r²SCAN+rVV10 run on HCl on the bare platinum (111) surface, coverage 0.94 per nm², reacted: split into Cl (on Pt) and H (on Pt), 1 Cl-H bond opened (remark: this method missed its lab check; other products may be lower) finished: ΔE_ads, reactive, from the gas phase (exothermic < 0) = -1.29 eV
HSE06 on r²SCAN geometries run on amorphous Ga-Zn oxide (Ga:Zn = 2:1), O atom (neighbours Ga at 1.88 Å (which has 4 O), Ga at 1.91 Å (3 O), Ga at 1.94 Å (5 O); 2.55 Å from the defect) at an O vacancy (charge +1; the missing O was bonded to 2 Ga and 1 Zn; nearest metals Ga at 1.5 Å, Zn at 2.3 Å, Ga at 2.4 Å, Ga at 3.0 Å and Ga at 3.1 Å) (remark: not checked against measurements; a learned potential made the glass; this form is never the stable one in HSE06) finished: isotropic hyperfine interaction constant of the ¹⁷O nucleus = -90.0 MHz, principal ¹⁷O HFCC (smallest in magnitude) = -78.0 MHz, ¹⁷O hyperfine tensor eigenvalue of second-largest magnitude = -78.0 MHz, largest-magnitude ¹⁷O A-tensor principal component = -115 MHz
TASK on r²SCAN geometries run on InAs (F-43m) with Si on 3.7% of the In sites (6.6×10²⁰ cm⁻³), periodic array of neutral dopants, at the undoped r2SCAN+rVV10 lattice, no spin-orbit coupling (remark: not checked against measurements) finished: conduction band edge shift ΔEc on doping (lowest split level) = -0.189 eV, CB-edge spectral weight in the lowest split level = 91 %, shift of the second-lowest split CBM level upon doping = 0.861 eV, spectral weight carried by the second-lowest level arising from the conduction-band-edge splitting = 7 %
RPA@r²SCAN on r²SCAN+rVV10 geometries run on polar orthorhombic (Pca21) HfO2, (001) film at -2% biaxial strain, uniform polarization reversal with the polar and spacer layers swapping roles (remark: not checked against measurements) finished: ferroelectric switching barrier = 85.5 meV per formula unit
optB88-vdW//r²SCAN+rVV10 run on methylated a-SiO2 slab modeling SiOCH, bearing 2.8 Si-CH3 groups and 1.4 OH groups per nm², reaction O-H* + Si2Cl6 → O-Si(SiCl3)Cl2* + HCl, A = 1.45 nm² per cell (remark: r2SCAN+rVV10 missed its lab check on barriers; one patch of a glass that a learned potential made; the slab may have a lower form) finished: surface reaction barrier starting from the adsorbed state = 0.89 eV, ETS relative to the separated reactants = 0.15 eV
DD-RSH-CAM run on 2H-tungsten diselenide, point defect Cl_{i} finished: Cl–Se nearest-neighbour bond length for charge +1 = 2.24 Å, Cl–Se nearest-neighbour bond length for charge -1 = 2.71 Å
r2SCAN meta-GGA run on Mo (Im-3m), in shear on (123) along [-1-11], other stresses relaxed finished: strain along the plane normal under 1.4% shear = -0.1 %, strain along the plane normal under 3.5% shear = -0.2 %, strain along the plane normal under 7% shear = -0.2 %, strain along the plane normal under 10.5% shear = 0.0 %, strain along the plane normal under 14% shear = 0.3 %, strain along the plane normal under 17.5% shear = 0.8 %
HSE06-D3(BJ)//r²SCAN+rVV10 run on amorphous Si3N4 with 4.3 NH2 and 4.3 NH per nm², reaction N-H* + HfCl4 → N-HfCl3* + HCl at a full inhibitor layer of 1,2,4-triazole (bound by triazole + NH2* → C2H2N3* + NH3; 3.4 per nm²), 1.16 nm² cell (remark: not checked against measurements; its edge-sharing tetrahedra may be unusually reactive; one patch of a glass that a learned potential made; the slab has a lower form) finished: ETS relative to the separated reactants = 0.33 eV, surface reaction barrier starting from the adsorbed state = 1.94 eV, TS energy on the inhibited surface relative to that on the uninhibited surface, each at its best site = 1.83 eV, ΔE, separated reactants → adsorbed products = -0.24 eV, overall reaction energy, separated reactants to separated products = 0.12 eV
r²SCAN+rVV10 run on perovskite SrZrO3 with 2 Ca for Sr in 8 formula units, one quasi-random cell, stress-free, space group P21/m (remark: not checked against measurements) finished: CN_eff(Sr) = 7.5, maximum Sr displacement from the ideal position = 0.23 Å, average length of the bonds to zirconium = 2.098 Å, min. Zr bond length = 2.076 Å, CN_eff(Zr) = 6, maximum Zr displacement from the ideal position = 0.04 Å
B2GP-PLYP-D3(BJ)//ωB97X-D3(BJ) run on Mg(SH) + Cl⁻ channel of DEA to gaseous MgCl(SH) (remark: not checked against measurements) finished: 0 K thermochemical threshold energy = 1.18 eV
r²SCAN with HSE06 band edges run on cubic yttrium oxide, vanadium atom occupying an Y lattice site, substitutional on Wyckoff site 24d with 6 oxygen atoms around it at a mean 2.28 Å, each species in equilibrium with its pure element (remark: not checked against measurements) finished: defect formation energy at mid-gap = 3.82 eV, q minimizing the formation energy E_f(q) at EF = Eg/2 above the VBM = 1 e
PBEsol on r²SCAN+rVV10 geometries run on isolated slab with 6 metal-atom layers built from bulk ferroelectric Pca21 ZrO2 in the (100) orientation, polar axis c, 1×2 cell, bare, doped with 1 Ge for Zr per 51 Å² cell, dopants in the middle layers (remark: not checked against measurements; includes the doped film's leaving its phase) finished: Ge solution energy with rutile GeO2 as reactant and monoclinic ZrO2 as product = -0.208 eV per Ge, vacuum-level step change abs(ΔE_vac(doped) − ΔE_vac(undoped)) = 0.01 eV